According to r²SCAN+rVV10, Ba3SiO in Pnma, orthorhombic has a ρ of 4.86 g/cm3, an energy relative to competing phases of 115 meV per atom and an atomisation energy per atom of 4.20 eV/atom. At the r2SCAN meta-GGA level, dysprosium pyrogermanate in Fd-3m, cubic shows a ρ of 7.92 g/cm3 and an energy relative to competing phases of -53 meV per atom. At the r2SCAN meta-GGA level, Li6ThZr2N6 in P-31m shows a ρ of 5.41 g/cm3, an energy relative to competing phases of 43 meV per atom and an atomisation energy per atom of 4.94 eV/atom. According to r2SCAN meta-GGA, La6WN8 (lanthanum tungsten nitride) in Fm-3m, cubic has a ρ of 7.01 g/cm3 and an atomisation energy per atom of 5.98 eV/atom. According to r²SCAN+rVV10, AgCuCdSnSe4 in I-4 has a ρ of 5.77 g/cm3, an energy relative to competing phases of 24 meV per atom and an atomisation energy per atom of 3.25 eV/atom. At the r²SCAN+rVV10 level, Bi3Sb2Br2F13 in Cc, monoclinic shows a ρ of 6.58 g/cm3, an energy relative to competing phases of 20 meV per atom and an atomisation energy per atom of 3.73 eV/atom. At the r2SCAN meta-GGA level, Mn5Si3-type pentatitanium trisilicide shows a ρ of 4.38 g/cm3, an atomisation energy per atom of 5.48 eV/atom and a DOS(E_F) of 0.489 per eV per atom. As measured, it has a density of 4.32 g/cm³ (hexagonal, theoretical density). According to r²SCANh, Mg11HfBeSi11As24 in P1 has a ρ of 3.82 g/cm3 and an energy relative to competing phases of 42 meV per atom.